First-principles data

compound, system, functional, remark, result
hydroxylated α-cristobalite SiO2(101) with 4.9 single silanols per nm², "reaction O-H* + GaEt3 → O-GaEt2* + C2H6 (first ligand exchange), 1.63 nm² cell", HSE06-D3(BJ)//r²SCAN+rVV10, not checked against measurements, "reactant adsorption energy (negative if bound) -1.01 eV; reaction energy with both reactants and products at infinite separation -1.51 eV; overall reaction energy at the best site found, separated reactants to separated products -1.86 eV; E_rxn with the gaseous product still adsorbed, relative to the separated reactants -1.87 eV; energy needed to release the adsorbed product into the gas phase 0.36 eV"
Si(100)-(2×1) passivated with one Cl per dimer atom (two per dimer), "etch step (*Ge)2(*GeCl)SiCl + Cl(g) → (*Ge)2SiCl2 + *GeCl• (Cl• breaking the Si-Ge dimer bond, from the Si side; Ge in place of three of the site's Si neighbours), 1.18 nm² cell", rev-vdW-DF2//r²SCAN+rVV10, not checked against measurements; without the halogen atom's spin-orbit coupling, reactant adsorption energy before reaction (negative means binding) -0.39 eV